At the PBEsol level, Al2Se5 (space group I4/m) (-0.5% biaxial strain in the (001) plane) shows a static dielectric constant ε0 of 19.7.
According to r2SCAN, Lu2Al2GaN5 (space group R-3m) has a static dielectric constant ε0 of 37.6.
According to PBEsol, Br4 K2 Rb1 Tl1 (space group P2/m) has a static dielectric constant ε0 of 8.3.
At the PBEsol level, Li1 Na1 Se4 Sn1 Zn1 (space group Pc) (in the unit cell of NaLiZnGeSe4) shows a static dielectric constant ε0 of 8.4.
At the PBEsol level, Mg2HfO4 (space group C2/m) shows a static dielectric constant ε0 of 13.9.
According to r2SCAN, La1 O6 Ra2 Sb1 (space group R-3) (remark: doubtful: the cell may not be fully relaxed) has a static dielectric constant ε0 of 22.8.
At the PBEsol level, ordered Cd0.75Mg0.25S0.75Te0.25 (space group R3m) (remark: doubtful) shows a static dielectric constant ε0 of 9.7.
According to r2SCAN, ordered Cs0.5K0.5Na0.75Li0.25Te (space group Fmm2) has a static dielectric constant ε0 of 9.3.
According to PBEsol, Ac1 B1 Li2 S3 Se1 (space group Cm) has a static dielectric constant ε0 of 11.7.
At the r2SCAN level, SrAl2Te4 (space group I422) (-2.25% biaxial strain in the (001) plane) shows a static dielectric constant ε0 of 10.8.
According to PBEsol, Ca2 Hf3 O8 (space group C2/m) has a static dielectric constant ε0 of 15.5.
At the PBEsol level, anticotunnite Li2S (-0.5% (100) biaxial strain) shows a static dielectric constant ε0 of 13.2.
Measurements on unstrained BiVO4 (C2/c) find a static permittivity of 68 (ceramic, microwave frequency). According to PBEsol, tetragonal zircon BiVO4 (-0.8% (001) biaxial strain) has a static dielectric constant ε0 of 35.0.
According to r2SCAN, Al2 S1 Se2 (space group Cc) (biaxially strained by +2% in the (010) plane, cell otherwise fixed) has a static dielectric constant ε0 of 8.0.
According to r2SCAN, Be1 Mg4 Se5 (space group I-4) has a static dielectric constant ε0 of 7.1.
At the r2SCAN level, Cs2 S3 Si1 (space group C2/m) (-2.25% strain along [010], no Poisson relaxation) shows a static dielectric constant ε0 of 6.9.
According to PBEsol, F1 La1 S1 (space group P6_3/mmc) has a static dielectric constant ε0 of 20.3.
According to PBEsol, VBiO5 (space group C2/c) (remark: doubtful) has a static dielectric constant ε0 of 14.2.
According to PBEsol, Pb4 S3 Se2 Sr1 (space group Immm) (remark: doubtful) has a static dielectric constant ε0 of 94.9.
At the r²SCAN+D4 level, Al1 Au1 S2 (space group P6_3/mmc) shows a static dielectric constant ε0 of 9.7.
According to BLYP, Cl6 Cs1 In1 K2 (space group R-3) has a static dielectric constant ε0 of 6.2.
According to PBEsol, La2YScO6 (space group P1) has a static dielectric constant ε0 of 17.1.
At the PBEsol level, ordered Ba0.75Ca0.25Se (space group P4/mmm) shows a static dielectric constant ε0 of 22.1.
At the r2SCAN level, Ba1 In2 O4 (space group Fd-3m) shows a static dielectric constant ε0 of 10.7.
According to PBEsol, monoclinic Ba2BiSbO6 has a static dielectric constant ε0 of 30.1.
Experiment gives unstrained In2 S3 (I41/amd) a static permittivity of 13.5. According to PBEsol, In2 S3 (space group Imm2) ([100] axis strained uniaxially by +2%) (remark: doubtful) has a static dielectric constant ε0 of 13.4.
At the r2SCAN level, Bi1 K1 O2 (space group C2/c) shows a static dielectric constant ε0 of 12.4.
At the PBEsol level, foordite SnNb2O6 (-3% (001) biaxial strain) shows a static dielectric constant ε0 of 64.4.
According to r2SCAN, CaBiBO4 (space group C2/m) has a static dielectric constant ε0 of 20.0.
Measurements on unstrained Ba1 O3 Ti1 (orthorhombic, Amm2) find a static permittivity of 800 (213 to 268 K, approximate, below 1e8 Hz). According to PBEsol, Ba1 O3 Ti1 (space group Amm2) (sheared by +2.25% between the [100] and [001] axes) has a static dielectric constant ε0 of 57.6.
According to r2SCAN, cubic K2LiAlH6 (+1.6% (001) biaxial strain) has a static dielectric constant ε0 of 9.6.
According to SOGGA, tetragonal LiBO2 has a static dielectric constant ε0 of 7.7.